First-principles data

compound, system, functional, remark, harmonic wavenumber of the band's lowest mode [cm-1], harmonic wavenumber of the band's highest mode [cm-1], harmonic wavenumber (as seen by a field normal to the surface) [cm-1], harmonic wavenumber (as seen by a field parallel to the surface) [cm-1]
otherwise H-covered Si(110), "band of the Si-H stretch of SiH2 bonded to two Si (2 modes per cell) at the reacting site after the step Si2H6(g) → Si2H5* + H* (at two bonded surface atoms (bare Si and bare Si)), 1.3 nm² cell", r2SCAN+rVV10, the product may have lower forms, 2156, 2179, 2158, 2170
α-cristobalite SiO2(101) with 4.9 NH2 per nm², "band of the C-H stretch of CH3 bonded to N (mixed with the antisymmetric C-H stretch of CH3 bonded to C; the higher in wavenumber of 2 such; 2 modes per cell) at the reacting site after the step N-H* + Hf(NEtMe)4 → N-Hf(NEtMe)3* + HNEtMe, 1.6 nm² cell", r2SCAN+rVV10, such values missed their lab check in r2SCAN+rVV10; one of several forms of this termination; the product may have lower forms, 3066, 3088, 3072, 3086